Crystal, Space group, Case, Functional, Remark, Computed band gap [eV], lab value
C₆H₃Cl₃, C2/c, (001)-plane biaxial strain: -0.8%, GW (G0W0 from r²SCAN), -, 6.36, -
Nb₂CoZn, P4/mmm, -, DFT-PBEsol, -, 0.00, -
BiPTe2S4, P1, -, DFT-HSE06, -, 1.71, -
Cs₂CdSnTeSe₃, Cm, in the Cs₂ZnSnTeSe₃ lattice, DFT-HSE06, -, 2.59, -
MgSc₂SnO₆, R3, -, DFT-PBEsol, -, 3.73, -
Cs₂PbF₆, Fm3̄m, -, RS-DDH, -, 8.47, -
Sn₃As₂Se₆, P3̄, -, DFT-r2SCAN, doubtful: the gap is so narrow that the bands may be crossed or inverted, 0.12, -
Mg₂Cd₅S₇, R3m, -, DFT-HSE06, -, 2.51, -
C₅₂H₄₆O₄, P1̄, -, sX-LDA, -, 2.29, -
α-Ga2O3, R-3c, -, QSGW, -, 5.99, "band gap 5.1 eV (α, corundum)"
sodium hydrosulfide (NaHS), Aem2, in the AgHS lattice, r²SCAN+D3(BJ), -, 3.97, -
Ba₃Sr₃SnPb₂Ge₃, C2, -, HSE12s+SOC, -, 0.00, -